Task: estimate the DFT (r2SCAN) result for Ruddlesden-Popper Sr2ZrO4 (space group I4/mmm).
Answer: polaron effective mass m*_p (electron) 2.3 m₀

Task: estimate the HSE06 + SOC result for holes in triclinic C14H16N2O8Zn (space group #2).
Answer: peak relaxation-time-normalized power factor at 900 K 53 ×10¹⁰ W/(m K² s)

Task: estimate the DD-RSH-CAM result for Mn_Cu in monoclinic CuCdGaS3 (space group #8) (remark: further charges may be stable).
Answer: charge-state transition level (2+/+) referenced to the VBM 1.00 eV and charge-state transition level (2+/+) under the CBM 1.01 eV

Task: estimate the r2SCAN + SOC result for tetragonal Zr2FeAu (space group #123).
Answer: m_orb(Zr) for M ∥ c -0.010 Bohr magnetons and μ_orb of Zr (spins ∥ a) -0.021 Bohr magnetons

Q: What does DFT (r2SCAN) give for the 193Ir Mössbauer spectrum of orthorhombic Sr2MgIr2 (space group #71)?
A: The nuclear quadrupole splitting of Ir is -2.70 mm/s, the zz component of the Ir electric-field-gradient tensor in its principal axis system is -16.4 ×10²¹ V/m² and the EFG asymmetry (Ir) is 0.64.

Q: What does DFT (r2SCAN) give for triclinic GaPSeS3 (space group #1)?
A: The vibrational contribution to the free energy at 298 K is 1 meV per atom.

Q: What does DFT (r2SCAN) give for tetragonal BaPdAuIn2 (space group #129)?
A: The zz component of the Au electric-field-gradient tensor in its principal axis system is -3.58 ×10²¹ V/m², the EFG asymmetry (Au) is 0.00, the Au quadrupolar coupling constant C_Q (absolute value) is 47.3 MHz and the highest Au NQR frequency is 23.7 MHz.

Q: What does DFT (r2SCAN) give for cubic Ba12Pd6Sn (space group #204)?
A: The volume per atom is 39 Å³ per atom.

Task: estimate the r2SCAN + SOC result for monoclinic MnSn2Br6 (space group #12).
Answer: MAE density 0.012 MJ/m³ and magnetic anisotropy ΔE 0.020 meV per magnetic atom

Task: estimate the hybrid DFT (HSE06) result for monoclinic CrON (space group #12).
Answer: calculated electronic band gap 1.2 eV

Task: estimate the DFT (r2SCAN) result for the 197Au Mössbauer spectrum of Ca3Au2Al4 (space group C2/m).
Answer: nuclear quadrupole splitting of Au 2.10 mm/s, zz component of the Au electric-field-gradient tensor in its principal axis system 17.6 ×10²¹ V/m² and EFG asymmetry (Au) 0.90

Q: What does DFT (r2SCAN) give for tetragonal SrCa2YRh (space group #123)?
A: The electronic density of states at the Fermi level N(E_F) is 0.53 per eV per atom.

Q: What does r2SCAN+rVV10 give for glassy antimony-selenium (30 at.% Sb and 70 at.% Se)?
A: The gravimetric density is 4.871 g/cm3, the mean coordination is 2.375 and the average bond length is 2.571 Å.

Task: estimate the r2SCAN+rVV10 with HSE06 band edges result for Fd-3m C(110) on Fm-3m Rb2PbCl6(110).
Answer: valence band lineup (C measured from Rb2PbCl6) 0.30 eV and conduction band lineup (C measured from Rb2PbCl6) 3.31 eV

Task: estimate the r2SCAN with HSE06 band edges result for V_O in monoclinic Sm2CoScO6 (space group #14) (atomic position 4e: 0.33, 0.03, 0.24) (remark: further charges may be stable; 4f levels left out).
Answer: charge-state transition level (2+/+) referenced to the VBM 1.99 eV and charge-state transition level (2+/+) under the CBM 2.31 eV

Q: What does DFT (r2SCAN) give for rhombohedral BaLa2Ru (space group #166)?
A: The closest La–Ru contact distance is 2.85 Å and the minimum Ba–Ba interatomic distance is 4.23 Å.